First-principles data

At the optB88-vdW//r2SCAN+rVV10 level, the reaction O-H* + Hf(MeCp)2Me(OMe) → O-Hf(MeCp)2(OMe)* + CH4 (Hf(MeCp)2Me(OMe) = methoxo(methyl)bis(methylcyclopentadienyl)hafnium) at a full inhibitor layer of trimethoxy(propyl)silane (bound by Si(nPr)(OMe)3 + H* → SiC5H13O2* + CH4O; 2.8 per nm²) on a-SiO2 with an OH site density of 4.1 sites/nm² (1.45 nm² periodic slab model) (remark: not checked against measurements; a structure isn't fully relaxed; from a constrained structure, not a true saddle; one patch of a glass that a learned potential made; the slab has a lower form) shows a transition-state energy (relative to the separated reactants) of 3.27 eV, an activation barrier (from the adsorbed state) of 4.27 eV and a shift of the transition-state energy by the inhibitor (inhibited less uninhibited surface, each at its best site) of 4.33 eV.
At the rev-vdW-DF2//r2SCAN+rVV10 level, the reaction Hf(NMe2)4 → C8H23HfN4* + H* (by C-H scission, on the surface's metal atoms; Hf(NMe2)4 = tetrakis(dimethylamido)hafnium) on O-precovered W(110) (θ = 0.5 ML, threefold hollows, 2×1 structure) (1.13 nm² periodic slab model) (remark: r2SCAN+rVV10 missed its lab check on barriers) shows a transition-state energy (relative to the separated reactants) of -1.90 eV.
At the PBE0-D3(BJ) on r2SCAN+rVV10 geometries level, the reaction Si-N + HF → Si-F + H-N of one molecule with one Si-N bond in glassy Si3N4 (minimum over the sampled bonds of this type) (remark: barely checked against measurements; a learned potential made the glass; probably about 0.2 eV too low, to judge by coupled cluster on molecules; the molecule may have easier ways to react; the attacked bond doesn't fully break) shows a transition-state energy (relative to the free gas and the empty glass) of -0.21 eV.
According to rev-vdW-DF2//r2SCAN+rVV10, the reaction RuCp2 → C10H9Ru* + H* (by C-H scission, with the H going to the surface's N; RuCp2 = bis(cyclopentadienyl)ruthenium) at a full inhibitor layer of butanethiol (bound by BuSH → C4H9S* + ½ H2; 5.6 per nm²), less one molecule per cell, on bare TiN(100) (1.78 nm² cell) (remark: not checked against measurements; a higher saddle may lie on the way; an unconfirmed saddle; other bonds change too; the reference layer relaxed to a lower form) has a transition-state energy (relative to the separated reactants) of 3.46 eV, an activation barrier (from the adsorbed state) of 3.93 eV and a shift of the transition-state energy by the inhibitor (inhibited less uninhibited surface, each at its best site) of 3.04 eV.
According to rev-vdW-DF2 on r2SCAN+rVV10 geometries, the reaction Si-C + NH3 → Si-NH2 + H-C of one molecule with one Si-C bond in CH2-bridged OSG (SiCOH) with CH2 at 25% of the bridging sites (modeled as Si32C16O48H32) (for one 1.84 Å Si–C bond selected for low product energy, attacked Si coordinated by 3 O and 1 C, leaving C by 2 H and 2 Si, at 106°, 111° and 117° to the breaking bond) (remark: barely checked against measurements; the glass is a bond-switching model; probably about 0.2 eV too low, to judge by coupled cluster on molecules) has a transition-state energy (relative to the free gas and the empty glass) of 1.93 eV and an activation barrier (from the molecule's lowest state beside the bond) of 2.37 eV.
At the rev-vdW-DF2//r2SCAN+rVV10 level, the reaction [C5H4N]* + MoO2Cl2 → Cl* + [C5H4N]MoO2Cl* at a full inhibitor layer of pyridine (bound by pyridine → C5H4N* + ½ H2; 4.7 per nm²) on clean Cu(111) (1.48 nm² periodic slab model) (remark: not checked against measurements; from a constrained structure, not a true saddle) shows a transition-state energy (relative to the separated reactants) of 0.75 eV.
According to optB88-vdW//r2SCAN+rVV10, the reaction [C5H6O2]H* + RuCpEt(CO)2 → [C5H6O2]Ru(C5H5)(CO)2* + C2H6 (RuCpEt(CO)2 = dicarbonyl(cyclopentadienyl)(ethyl)ruthenium) at a full inhibitor layer of acetylacetone (enol) (bound by Hacac → C5H7O2* + ½ H2; 2.5 per nm²) on clean Ru(0001) (1.57 nm² periodic slab model) (remark: not checked against measurements) has a transition-state energy (relative to the separated reactants) of 1.19 eV, an activation barrier (from the adsorbed state) of 2.13 eV and a reaction energy (from the separated reactants to the adsorbed products) of -0.34 eV.
At the optB88-vdW//r2SCAN+rVV10 level, the reaction [C4H10N]* + MoO2Cl2 → Cl* + [C4H10N]MoO2Cl* at a full inhibitor layer of butylamine (bound by BuNH2 + OH* → C4H10N* + H2O; 3.6 per nm²), less one molecule per cell, on a-Al2O3 with an OH site density of 7.2 sites/nm² (1.11 nm² periodic slab model) (remark: not checked against measurements; an unconfirmed saddle; one patch of a glass that a learned potential made; other bonds change too; the slab has a lower form) shows a transition-state energy (relative to the separated reactants) of -0.08 eV and an activation barrier (from the adsorbed state) of 1.16 eV.